Within binary-encounter-Bethe (BEB) theory on G0W0 levels//ωB97X-D3(BJ), gaseous Mg(NEtMe)2 (name: bis(ethylmethylamido)magnesium) (remark: not checked against measurements) is found to have an electron-impact total ionization cross section (TICS) at 50 eV of 25.5 Å², an electron-impact total ionization cross section (TICS) at 70 eV of 26.6 Å², an electron-impact total ionization cross section (TICS) at 100 eV of 25.6 Å², an electron-impact total ionization cross section (TICS) at 200 eV of 20.0 Å², an electron-impact total ionization cross section (TICS) at 500 eV of 11.6 Å² and an electron-impact total ionization cross section (TICS) at 1000 eV of 6.96 Å².
gaseous As(iPr)3 (name: triisopropylarsine) was studied in binary-encounter-Bethe (BEB) theory on Hartree-Fock orbitals with an ωB97M-V threshold (remark: not checked against measurements), where its electron-impact total ionization cross section (TICS) at 50 eV equals 26.9 Å², its electron-impact total ionization cross section (TICS) at 70 eV equals 28.3 Å², its electron-impact total ionization cross section (TICS) at 100 eV equals 27.3 Å², its electron-impact total ionization cross section (TICS) at 200 eV equals 21.3 Å², its electron-impact total ionization cross section (TICS) at 500 eV equals 12.3 Å² and its electron-impact total ionization cross section (TICS) at 1000 eV equals 7.43 Å².
gaseous Cu(allyl) (name: (allyl)copper) was studied in binary-encounter-Bethe (BEB) theory on G0W0 levels//ωB97X-D3(BJ) (remark: not checked against measurements), where its electron-impact total ionization cross section (TICS) at 50 eV equals 11.5 Å², its electron-impact total ionization cross section (TICS) at 70 eV equals 12.3 Å², its electron-impact total ionization cross section (TICS) at 100 eV equals 12.4 Å², its electron-impact total ionization cross section (TICS) at 200 eV equals 10.5 Å², its electron-impact total ionization cross section (TICS) at 500 eV equals 6.79 Å² and its electron-impact total ionization cross section (TICS) at 1000 eV equals 4.33 Å².
gaseous Ga(NEt2)2 (name: bis(diethylamido)gallium) was studied in binary-encounter-Bethe (BEB) theory on G0W0 levels//ωB97X-D3(BJ) (remark: not checked against measurements), where its electron-impact total ionization cross section (TICS) at 50 eV equals 31.0 Å², its electron-impact total ionization cross section (TICS) at 70 eV equals 32.6 Å², its electron-impact total ionization cross section (TICS) at 100 eV equals 31.7 Å², its electron-impact total ionization cross section (TICS) at 200 eV equals 25.2 Å², its electron-impact total ionization cross section (TICS) at 500 eV equals 15.0 Å² and its electron-impact total ionization cross section (TICS) at 1000 eV equals 9.15 Å².
Within binary-encounter-Bethe (BEB) theory on G0W0 levels//ωB97X-D3(BJ), gaseous Fe(C2H4)(CO)3 (name: tricarbonyl(ethylene)iron) (remark: not checked against measurements; a ground state's spin is unsure) is found to have an electron-impact total ionization cross section (TICS) at 50 eV of 16.9 Å², an electron-impact total ionization cross section (TICS) at 70 eV of 18.6 Å², an electron-impact total ionization cross section (TICS) at 100 eV of 19.0 Å², an electron-impact total ionization cross section (TICS) at 200 eV of 16.3 Å², an electron-impact total ionization cross section (TICS) at 500 eV of 10.3 Å² and an electron-impact total ionization cross section (TICS) at 1000 eV of 6.43 Å².
Within binary-encounter-Bethe (BEB) theory on G0W0 levels//ωB97X-D3(BJ), gaseous Ta(SH)3 (name: tris(sulfanyl)tantalum) (remark: not checked against measurements; a ground state's spin is unsure) is found to have an electron-impact total ionization cross section (TICS) at 50 eV of 18.2 Å², an electron-impact total ionization cross section (TICS) at 70 eV of 18.3 Å², an electron-impact total ionization cross section (TICS) at 100 eV of 17.0 Å², an electron-impact total ionization cross section (TICS) at 200 eV of 12.7 Å², an electron-impact total ionization cross section (TICS) at 500 eV of 7.11 Å² and an electron-impact total ionization cross section (TICS) at 1000 eV of 4.23 Å².
Within binary-encounter-Bethe (BEB) theory on G0W0 levels//ωB97X-D3(BJ), gaseous Ge(OH) (name: hydroxogermanium) (remark: not checked against measurements) is found to have an electron-impact total ionization cross section (TICS) at 50 eV of 5.85 Å², an electron-impact total ionization cross section (TICS) at 70 eV of 5.95 Å², an electron-impact total ionization cross section (TICS) at 100 eV of 5.64 Å², an electron-impact total ionization cross section (TICS) at 200 eV of 4.35 Å², an electron-impact total ionization cross section (TICS) at 500 eV of 2.52 Å² and an electron-impact total ionization cross section (TICS) at 1000 eV of 1.52 Å².
Within binary-encounter-Bethe (BEB) theory on G0W0 levels//ωB97X-D3(BJ), gaseous InH(NMe2)2 (name: bis(dimethylamido)hydridoindium) (remark: not checked against measurements) is found to have an electron-impact total ionization cross section (TICS) at 50 eV of 21.3 Å², an electron-impact total ionization cross section (TICS) at 70 eV of 22.5 Å², an electron-impact total ionization cross section (TICS) at 100 eV of 22.0 Å², an electron-impact total ionization cross section (TICS) at 200 eV of 17.6 Å², an electron-impact total ionization cross section (TICS) at 500 eV of 10.5 Å² and an electron-impact total ionization cross section (TICS) at 1000 eV of 6.38 Å².
gaseous Zn(nPr) (name: propylzinc) was studied in binary-encounter-Bethe (BEB) theory on G0W0 levels//ωB97X-D3(BJ) (remark: not checked against measurements), where its electron-impact total ionization cross section (TICS) at 50 eV equals 11.8 Å², its electron-impact total ionization cross section (TICS) at 70 eV equals 12.5 Å², its electron-impact total ionization cross section (TICS) at 100 eV equals 12.2 Å², its electron-impact total ionization cross section (TICS) at 200 eV equals 9.95 Å², its electron-impact total ionization cross section (TICS) at 500 eV equals 6.18 Å² and its electron-impact total ionization cross section (TICS) at 1000 eV equals 3.88 Å².